DFT results

Within r2SCAN+rVV10//rev-vdW-DF2, the SiHCl3–MoSi2(110) adsorption system (tetragonal substrate, molybdenum/silicon surface termination) (remark: the same calculation in rev-vdW-DF2 missed its lab check) is found to have an adsorption energy (negative if bound) of -1.82 eV and a formation energy (against HCl(g), SiH4(g) and H2(g)) of -4.36 eV.

N,N'-dimethyl-2,4-pentanediimine (enamine) adsorbed on α-cristobalite SiO2(101) with 4.9 single silanols per nm² (coverage 0.61 per nm², intact) was studied in HSE06-D3//r2SCAN+rVV10 (remark: the same calculation in r2SCAN+rVV10 missed its lab check; at best metastable, as a reacted form is lower in r2SCAN+rVV10), where its adsorption energy (negative if bound) equals -1.19 eV.